Simulation summary

| Crystal | Symmetry | Method | Result |
|---|---|---|---|
| cubic indium fluoride (InF3) | Pm-3m | r2SCAN shifted to the HSE06 gap | onset of direct absorption at 10 per μm 7.58 eV; direct absorption at 589 nm 0.00 per μm; efficiency of an ideal solar cell 0.5 μm thick by direct absorption 0.0 % |
| cubic platinum gallium oxide (PtGa8O8) | Fm-3m | r2SCAN shifted to the HSE06 gap | onset of direct absorption at 10 per μm 3.69 eV; direct absorption at 589 nm 0.00 per μm; efficiency of an ideal solar cell 0.5 μm thick by direct absorption 5.5 % |
| cubic lanthanum yttrium aluminum oxide (La7YAl8O24) | Pm-3m | r2SCAN shifted to the HSE06 gap | onset of direct absorption at 10 per μm 5.97 eV; direct absorption at 589 nm 0.00 per μm; efficiency of an ideal solar cell 0.5 μm thick by direct absorption 0.0 % |
| cubic Cl6Cs2GeZn | Fm-3m | r2SCAN+rVV10 shifted to the HSE06 gap | onset of direct absorption at 10 per μm 3.60 eV; direct absorption at 589 nm 0.00 per μm; efficiency of an ideal solar cell 0.5 μm thick by direct absorption 0.7 % |
| triclinic CH5SeSBr3 | P1 | r2SCAN+rVV10 shifted to the HSE06 gap | onset of direct absorption at 10 per μm 1.04 eV; efficiency of an ideal solar cell 0.5 μm thick by direct absorption 28.4 % |
| cubic CaCu3Ga2O12Ta2 | Pn-3 | r2SCAN shifted to the HSE06 gap | onset of direct absorption at 10 per μm 4.04 eV; direct absorption at 589 nm 0.00 per μm; efficiency of an ideal solar cell 0.5 μm thick by direct absorption 0.2 % |
| cubic ordered Sr0.75Ca0.25O | Pm-3m | r2SCAN shifted to the HSE06 gap | onset of direct absorption at 10 per μm 5.38 eV; direct absorption at 589 nm 0.00 per μm; efficiency of an ideal solar cell 0.5 μm thick by direct absorption 0.0 % |
| cubic rubidium lithium bismuth fluoride (Rb2LiBiF6) | Fm-3m | r2SCAN shifted to the HSE06 gap + spin-orbit coupling | onset of direct absorption at 10 per μm 5.53 eV; direct absorption at 589 nm 0.00 per μm; efficiency of an ideal solar cell 0.5 μm thick by direct absorption 0.0 % |
| cubic rubidium lead palladium fluoride (Rb2PbPdF6) | Fm-3m | r2SCAN shifted to the HSE06 gap | onset of direct absorption at 10 per μm 3.40 eV; direct absorption at 589 nm 0.00 per μm; efficiency of an ideal solar cell 0.5 μm thick by direct absorption 2.7 % |
| triclinic Cl8O9Re4 | P-1 | r2SCAN+rVV10 shifted to the HSE06 gap | onset of direct absorption at 10 per μm 1.65 eV; efficiency of an ideal solar cell 0.5 μm thick by direct absorption 23.1 % |
| double perovskite Cl6Cs2InNa | - | r2SCAN+rVV10 shifted to the HSE06 gap | onset of direct absorption at 10 per μm 5.77 eV; direct absorption at 589 nm 0.00 per μm; efficiency of an ideal solar cell 0.5 μm thick by direct absorption 0.0 % |
| bixbyite Ho2O3 | - | r2SCAN shifted to the HSE06 gap | onset of direct absorption at 10 per μm 6.46 eV; direct absorption at 589 nm 0.00 per μm; efficiency of an ideal solar cell 0.5 μm thick by direct absorption 0.0 % |
| hexagonal strontium ruthenium oxide (SrRuO3) | P63mc | r2SCAN shifted to the HSE06 gap | onset of direct absorption at 10 per μm 1.94 eV; efficiency of an ideal solar cell 0.5 μm thick by direct absorption 16.9 % |
| cubic lithium gallium fluoride (Li4GaF7) | F-43m | r2SCAN shifted to the HSE06 gap | onset of direct absorption at 10 per μm 9.59 eV; direct absorption at 589 nm 0.00 per μm; efficiency of an ideal solar cell 0.5 μm thick by direct absorption 0.0 % |
| Ca2O12Rb2S3 langbeinite | - | r2SCAN shifted to the HSE06 gap | onset of direct absorption at 10 per μm 8.88 eV; direct absorption at 589 nm 0.00 per μm; efficiency of an ideal solar cell 0.5 μm thick by direct absorption 0.0 % |
| cubic cesium lead magnesium bromide (Cs2PbMgBr6) | Fm-3m | r2SCAN+rVV10 shifted to the HSE06 gap | onset of direct absorption at 10 per μm 4.39 eV; direct absorption at 589 nm 0.00 per μm; efficiency of an ideal solar cell 0.5 μm thick by direct absorption 0.0 % |